{"formula": "Ba₂CoRuO₆", "sg": "I4/mmm", "xc": "r2SCAN meta-GGA", "mass density [g cm⁻³]": 6.84, "energy above the convex hull of competing phases [meV/atom]": 38, "cohesive energy [eV per atom]": 5.26}
{"formula": "Tl₂Mn(PO₄)₂(OH)₂", "sg": "P2₁/c", "xc": "r2SCAN+U", "mass density [g cm⁻³]": 5.57, "energy above the convex hull of competing phases [meV/atom]": 30}
{"formula": "CuFeCl4", "sg": "P-42c", "xc": "r2SCAN+rVV10", "mass density [g cm⁻³]": 3.10, "energy above the convex hull of competing phases [meV/atom]": -43, "cohesive energy [eV per atom]": 3.40}
{"formula": "Mg₃BN₃", "sg": "P4/mmm", "xc": "r2SCAN meta-GGA", "mass density [g cm⁻³]": 2.80, "energy above the convex hull of competing phases [meV/atom]": 65, "cohesive energy [eV per atom]": 4.66, "lab value": "Mg3BN3 (hexagonal, Mg3BN3(I), low-pressure phase, P63/mmc): density = 2.4 g/cm³ (calculated from lattice parameters)"}
{"formula": "TlFeO2", "sg": "I-42d", "xc": "r2SCAN meta-GGA", "mass density [g cm⁻³]": 7.40, "cohesive energy [eV per atom]": 4.43}
{"formula": "MnP-type PtGe", "sg": "Pnma", "xc": "DFT (PBE)", "mass density [g cm⁻³]": 13.18, "energy above the convex hull of competing phases [meV/atom]": -36, "cohesive energy [eV per atom]": 5.10, "electronic density of states at the Fermi level N(EF) [per eV per atom]": 0.27}
{"formula": "Y₇Te₈I₅", "sg": "Cm", "xc": "r2SCAN+rVV10", "mass density [g cm⁻³]": 4.71, "energy above the convex hull of competing phases [meV/atom]": 56, "cohesive energy [eV per atom]": 4.49}
{"formula": "Rb₂K₂OF₂", "sg": "Cmmm", "xc": "r2SCAN meta-GGA", "mass density [g cm⁻³]": 2.99, "energy above the convex hull of competing phases [meV/atom]": 53, "cohesive energy [eV per atom]": 3.20}
{"formula": "CsNdNb₂O₇", "sg": "P4/mmm", "xc": "r2SCAN meta-GGA", "mass density [g cm⁻³]": 5.58, "energy above the convex hull of competing phases [meV/atom]": 41}
{"formula": "SrNi₂F₆", "sg": "I-42m", "xc": "r2SCAN+U", "mass density [g cm⁻³]": 4.37, "energy above the convex hull of competing phases [meV/atom]": 57}
{"formula": "CsTl₂LuF₆", "sg": "Pc", "xc": "DFT (PBE)", "mass density [g cm⁻³]": 6.15, "energy above the convex hull of competing phases [meV/atom]": -2, "cohesive energy [eV per atom]": 4.47}
{"formula": "InOF", "sg": "F-43m", "xc": "r2SCAN meta-GGA", "mass density [g cm⁻³]": 7.06, "energy above the convex hull of competing phases [meV/atom]": 121, "cohesive energy [eV per atom]": 4.22, "lab value": "InOF (Fddd): density = 6.6 g/cm³"}
{"formula": "Rb₃BiF₆", "sg": "P-31c", "xc": "r2SCAN meta-GGA", "mass density [g cm⁻³]": 4.24, "cohesive energy [eV per atom]": 3.73}
{"formula": "Cd₂MnUO₆", "sg": "C2/c", "xc": "PBE+U", "mass density [g cm⁻³]": 6.90}
{"formula": "Y₃Mg₂Sn₃", "sg": "P6₃/mcm", "xc": "r2SCAN meta-GGA", "mass density [g cm⁻³]": 5.23, "energy above the convex hull of competing phases [meV/atom]": 112, "cohesive energy [eV per atom]": 3.81, "electronic density of states at the Fermi level N(EF) [per eV per atom]": 0.18}
{"formula": "HgS", "sg": "Pnma", "xc": "r2SCAN+rVV10", "mass density [g cm⁻³]": 7.93, "energy above the convex hull of competing phases [meV/atom]": 25, "cohesive energy [eV per atom]": 2.13, "lab value": "HgS (cinnabar, P3121): density = 8.12 g/cm³ (293 K); HgS (phase not stated): cohesive energy = 391 kJ/mol, or 2.03 eV per atom (heats of formation)"}
{"formula": "LaCoGe", "sg": "P4/nmm", "case": "no spin", "xc": "r2SCAN meta-GGA", "mass density [g cm⁻³]": 7.25, "cohesive energy [eV per atom]": 4.72, "electronic density of states at the Fermi level N(EF) [per eV per atom]": 0.732}
{"formula": "LiCaCoF6", "sg": "C2/c", "xc": "r2SCAN+U", "mass density [g cm⁻³]": 3.33, "energy above the convex hull of competing phases [meV/atom]": 7}
{"formula": "BaTe₂S", "sg": "Cmcm", "xc": "optB86b-vdW", "mass density [g cm⁻³]": 5.47, "energy above the convex hull of competing phases [meV/atom]": 138, "electronic density of states at the Fermi level N(EF) [per eV per atom]": 0.83}
{"formula": "Os₇ZnB₂", "sg": "P3m1", "xc": "DFT (PBE)", "mass density [g cm⁻³]": 18.43, "cohesive energy [eV per atom]": 7.30, "electronic density of states at the Fermi level N(EF) [per eV per atom]": 0.48}
{"formula": "Cs₂AgRhCl₆", "sg": "Fm-3m", "xc": "DFT (PBE)", "mass density [g cm⁻³]": 4.18, "energy above the convex hull of competing phases [meV/atom]": -7, "cohesive energy [eV per atom]": 3.02}
{"formula": "Zr7Be2Te2", "sg": "C2/m", "case": "no spin", "xc": "r2SCAN meta-GGA", "mass density [g cm⁻³]": 6.70, "cohesive energy [eV per atom]": 5.17, "electronic density of states at the Fermi level N(EF) [per eV per atom]": 0.936}
{"formula": "K₂PH₂", "sg": "Cm", "xc": "r2SCAN meta-GGA", "mass density [g cm⁻³]": 1.61, "cohesive energy [eV per atom]": 2.32}
{"formula": "RbKSe", "sg": "F-43m", "xc": "r2SCAN+rVV10", "mass density [g cm⁻³]": 2.83, "cohesive energy [eV per atom]": 2.75}
{"formula": "SrRu₃Rh₃As₄", "sg": "P-6m2", "xc": "DFT (PBE)", "mass density [g cm⁻³]": 9.39, "energy above the convex hull of competing phases [meV/atom]": 68, "cohesive energy [eV per atom]": 5.07, "electronic density of states at the Fermi level N(EF) [per eV per atom]": 0.50}
{"formula": "CrB₃O₆", "sg": "P6₃/mmc", "xc": "r2SCAN meta-GGA", "mass density [g cm⁻³]": 2.47, "energy above the convex hull of competing phases [meV/atom]": 75, "cohesive energy [eV per atom]": 6.37}
{"formula": "NaMnF4", "sg": "P21/c", "xc": "r2SCAN meta-GGA", "mass density [g cm⁻³]": 3.33, "energy above the convex hull of competing phases [meV/atom]": -25, "cohesive energy [eV per atom]": 4.26}
{"formula": "Li2NiH7", "sg": "Fm-3m", "xc": "r2SCAN meta-GGA", "mass density [g cm⁻³]": 2.13, "energy above the convex hull of competing phases [meV/atom]": 217, "cohesive energy [eV per atom]": 2.44, "electronic density of states at the Fermi level N(EF) [per eV per atom]": 0.11}
{"formula": "PdF3", "sg": "P-31c", "xc": "r2SCAN meta-GGA", "mass density [g cm⁻³]": 5.32, "energy above the convex hull of competing phases [meV/atom]": -69, "cohesive energy [eV per atom]": 3.17}
{"formula": "SbOF", "sg": "Aem2", "xc": "DFT (PBE)", "mass density [g cm⁻³]": 4.48, "cohesive energy [eV per atom]": 4.07}
{"formula": "SbCl₂F₃", "sg": "Cm", "xc": "r2SCAN meta-GGA", "mass density [g cm⁻³]": 3.04, "energy above the convex hull of competing phases [meV/atom]": 16, "cohesive energy [eV per atom]": 3.08}
{"formula": "CNCl", "sg": "R3m", "xc": "r2SCAN+D4", "mass density [g cm⁻³]": 1.73, "energy above the convex hull of competing phases [meV/atom]": 458}